First-principles data

crystal & space group & case & theory & result \\
\hline
trigonal Ni$_3$Cu$_2$Ga & P$\bar{3}$m1 & - & r²SCAN & near-Fermi-level density of states (DOS, window half-width ≈ 0.2 eV) 0.469 states/eV per atom \\
EuPd$_3$ & - & (111) surface slab, thickness ≈ 7 Å & GGA-PBEsol & near-Fermi-level density of states (DOS, window half-width ≈ 0.2 eV) 2.745 states/eV per atom; spin polarisation near the Fermi level 79.94 %; highest spin magnetic moment among all atomic sites 6.617 μ_B \\